First-principles data

Sr$_2$Si$_3$ (Cmcm) by r2SCAN → nearest-neighbour spacing d(Si–Si) 2.34 angstrom, minimum strontium–silicon bond distance d$_{min}$ 3.23 angstrom
MnRaO$_3$ (P6$_3$/mmc) by r2SCAN+U → formation energy from the elements -2.49 eV atom⁻¹
Mg$_2$RhO$_5$B (Pbam) by r2SCAN → band-gap shift per unit pressure 15.8 meV/GPa, calculated dE_g/d ln V -2.75 eV, calculated change in the smallest direct energy gap per unit volumetric strain -1.94 eV, bulk modulus 174 GPa
NiTa$_3$B$_7$ (Cmcm) by r2SCAN → Ta 5d PDOS at E$_F$ (states/eV/Ta atom) 0.52, Ni 3d PDOS at E$_F$ (states/eV/Ni atom) 0.64, B 2p PDOS at E$_F$ (states/eV/B atom) 0.13
CoCdIO$_6$ (P312) by r2SCAN → electric field gradient V$_{zz}$ at Cd -4.06 ×10²¹ V/m², EFG asymmetry (Cd) 0.00, electric field gradient V$_{zz}$ at Co 0.09 ×10²¹ V/m², EFG asymmetry (Co) 0.00, modulus of the cobalt nuclear quadrupole coupling e²Qq/h 0.915 MHz, Co NQR frequency ν$_{NQR}$ (highest line) 0.196 MHz
TaHf$_2$Se$_6$ (C2/m) by r2SCAN+rVV10 → Hf 5d PDOS at E$_F$ (states/eV/Hf atom) 0.37, Ta 5d PDOS at E$_F$ (states/eV/Ta atom) 1.15, Se 4p PDOS at E$_F$ (states/eV/Se atom) 0.10
SnHfFe$_2$ (Fm$\bar{3}$m) by r2SCAN → largest on-site spin moment (sphere-integrated) 2.17 Bohr magnetons
W$_7$V$_2$ (P$\bar{3}$m1) by r2SCAN → elastic tensor component C$_{11}$ 462 GPa, elastic tensor component C$_{12}$ 203 GPa, elastic tensor component C$_{13}$ 214 GPa, elastic tensor component C$_{33}$ 450 GPa, elastic tensor component C$_{44}$ 143 GPa, elastic tensor component C$_{14}$ -19.9 GPa
Pr$_2$Ge$_2$O$_7$ (P1) by r2SCAN shifted to the HSE06 gap → real part of the refractive index at 589 nm with the electric field 49° off the b axis 1.87, n at 589 nm along the indicatrix axis 40° from the crystallographic c axis 1.87, n (λ = 589 nm, E at 38° to a) 1.91
In$_2$S$_3$ (C2/m) by r2SCAN → calculated band gap E$_g$ 1.33 eV; vs measured: In2S3 (I41/amd): band gap = 1.96 eV
PdSr$_2$Sb$_3$ (Pmm2) by r2SCAN+rVV10 → Sr 4d PDOS at E$_F$ (states/eV/Sr atom) 0.16, Pd 4d PDOS at E$_F$ (states/eV/Pd atom) 0.16, Sb 5s PDOS at E$_F$ (states/eV/Sb atom) 0.065, Sb 5p PDOS at E$_F$ (states/eV/Sb atom) 0.37
IrGaSn (I4/mmm) by r2SCAN → Ir 5d orbital occupancy per atom 8.1, normalized first moment of the occupied Ir 5d projected density of states about E$_F$ -3.21 eV, Ga 4s orbital occupancy per atom 1.2, normalized first moment of the occupied Ga 4s projected density of states about E$_F$ -7.11 eV, Ga 4p orbital occupancy per atom 2.0, normalized first moment of the occupied Ga 4p projected density of states about E$_F$ -4.17 eV
CuAs$_2$O$_6$ (C2/c) by r2SCAN+U → O 2p orbital occupancy per atom 5.0, O 2p-band center vs. VBM (occupied states) -3.24 eV
GaSc$_2$Ge (Amm2) by r2SCAN → avg. Im ε$_{inter}$ for λ from 800 to 2500 nm 21
Mg2ZnAl3 (R-3m) by r2SCAN → Zn 3d orbital occupancy per atom 9.9, normalized first moment of the occupied Zn 3d projected density of states about E$_F$ -8.04 eV, Al 3p orbital occupancy per atom 2.9, normalized first moment of the occupied Al 3p projected density of states about E$_F$ -3.81 eV
InAuPd$_6$ (P$\bar{6}$m2) by r2SCAN → Pd 4d PDOS at E$_F$ (states/eV/Pd atom) 1.23, Au 5d PDOS at E$_F$ (states/eV/Au atom) 0.21, In 5s PDOS at E$_F$ (states/eV/In atom) 0.11, In 5p PDOS at E$_F$ (states/eV/In atom) 0.35